Simulation summary

According to r2SCAN+D3(BJ), Au₅HI₄ (I4/mmm) has a lowest optical phonon at the zone centre (negative if imaginary) of -652.4 cm⁻¹.
At the DFT-LDA level, 2H-InAs (+1.5% equibiaxial strain in (0001)) shows a lowest optical phonon at the zone centre (negative if imaginary) of 36.04 cm⁻¹.
According to DFT (PBE), Li2PdH4 (I4/mmm) (-3% biaxial strain in the (001) plane) has a lowest optical phonon at the zone centre (negative if imaginary) of 226.7 cm⁻¹ and a mean electronic relative permittivity of 5.023.
At the PET-OMat-S (machine-learned potential) level, NaZn₂ (Fd3̄m) (at 2.5 GPa) shows a lowest optical phonon at the zone centre (negative if imaginary) of 102.7 cm⁻¹.
According to PET-OMat-S (machine-learned potential), PdFePt₂Ni₄ (Pmmm) has a lowest optical phonon at the zone centre (negative if imaginary) of 93.90 cm⁻¹.
According to vdW-DF-cx, t-HfO₂ (+2% equibiaxial strain in (001)) has a lowest optical phonon at the zone centre (negative if imaginary) of -55.75 cm⁻¹.
At the SevenNet-l3i5 (machine-learned potential) level, CTiO₄ (Pmn2₁) shows a lowest optical phonon at the zone centre (negative if imaginary) of -747.8 cm⁻¹.
According to PBE+D3, GaAlPSb (P3m1) has a lowest optical phonon at the zone centre (negative if imaginary) of 60.03 cm⁻¹.
According to SevenNet-0 (machine-learned potential), ordered InTe₀.₃₇₅Se₀.₂₅S₀.₃₇₅ (P4mm) has a lowest optical phonon at the zone centre (negative if imaginary) of -68.85 cm⁻¹.
According to SevenNet-0 (machine-learned potential), Ga₃PAs₂ (P3m1) (-0.75% equibiaxial strain in (0001)) has a lowest optical phonon at the zone centre (negative if imaginary) of 58.12 cm⁻¹.
According to SevenNet-0 (machine-learned potential), ordered Ge₀.₂₅Si₀.₇₅ (P2/m) (-1.6% equibiaxial strain in (100)) has a lowest optical phonon at the zone centre (negative if imaginary) of 105.4 cm⁻¹.
According to MEAM (force field), Co₃Al₄ (C2/m) (remark: doubtful: it relaxed to a cell whose proportions differ from the given one's by over 8%) has a lowest optical phonon at the zone centre (negative if imaginary) of 164.8 cm⁻¹.